- B₃PO₃ (R3): HSE06 hybrid DFT computed band gap 4.02 eV
- CrWN2 (Amm2): r2SCAN meta-GGA density 10.77 g/cm³, energy above competing phases 46 meV/atom, cohesive energy 5.88 eV/atom, states at Fermi level 0.02 per eV per atom
- VMn₂Sb₃ (R-3c): r2SCAN meta-GGA largest atomic moment 3.91 μB, magnetisation 0.88 T, size of the spin polarisation at Fermi level 50 %, lead of parallel spins over the best other order 22 meV per magnetic atom
- Cs₆PdPt₂ (Cmcm): DFT (PBE) volume 41.5 Å³ per atom
- CoHf₂N₂ (I4/mmm): r2SCAN meta-GGA density 12.64 g/cm³, energy above competing phases -21 meV/atom, cohesive energy 6.96 eV/atom, states at Fermi level 0.18 per eV per atom
- Ti₂SnB (P-6m2): r2SCAN meta-GGA computed band gap 0.00 eV
- GdUPt₂ (Amm2): r2SCAN meta-GGA largest atomic moment 7.05 μB, magnetisation 0.00 T, size of the spin polarisation at Fermi level 0.0 %, lead of parallel spins over the best other order -14 meV per magnetic atom
- Ir₂FeGa (P4/mmm): r2SCAN meta-GGA largest atomic moment 3.39 μB, magnetisation 0.94 T, size of the spin polarisation at Fermi level 44 %, lead of parallel spins over the best other order 16 meV per magnetic atom
- Tl₂Cu₃InTe₄ (P4₂/mcm): DFT (PBEsol) density 7.99 g/cm³, states at Fermi level 0.20 per eV per atom
- CeNi₂Pt₃ (P6/mmm): DFT (PBE) magnetic moment 0.05 μB per atom
- Ag₃Cr₂F₁₂ (C2/m): r2SCAN+U magnetic moment 0.18 μB per atom
- YCu₃Al₄O₁₂ (Ia-3): r2SCAN meta-GGA (remark: the magnetic order is undecided) largest atomic moment 0.90 μB, magnetisation 0.33 T